Computed values

3C-silicon carbide (space group F-43m), interstitial N atom, 3C polytype, charge +2, spin 1/2, about C2v symmetry, nucleus: Si with 4 C at 1.86 to 1.89 Å, 4.38 Å from the atom with the most spin, mean of 4 alike / PBEsol on HSE06 geometries (remark: the isotropic part lacks core polarization) / isotropic ²⁹Si hyperfine coupling a: -6.25 MHz / axial ²⁹Si hyperfine coupling b (A∥ = a + 2b): -1.14 MHz
diamond cubic Si (space group Fd-3m), C on Si's site next to interstitial C, charge -1, spin 1/2, about C2v symmetry, nucleus: Si with 4 Si at 2.34 to 2.35 Å, 4.43 Å from the atom with the most spin, mean of 4 alike / DD-PBE0 on HSE06 geometries (remark: the isotropic part lacks core polarization) / isotropic ²⁹Si hyperfine coupling a: -5.97 MHz / axial ²⁹Si hyperfine coupling b (A∥ = a + 2b): -1.39 MHz
beta-silicon nitride, C–H defect pair (C_Si–H_i), charge 0, spin 1/2, about Cs symmetry, nucleus: Si with 4 N at 1.73 Å, 4.87 Å from the atom with the most spin, mean of 2 alike / DD-PBE0 on HSE06 geometries (remark: this charge is never the stable one; the isotropic part lacks core polarization) / isotropic ²⁹Si hyperfine coupling a: -3.10 MHz / axial ²⁹Si hyperfine coupling b (A∥ = a + 2b): -0.27 MHz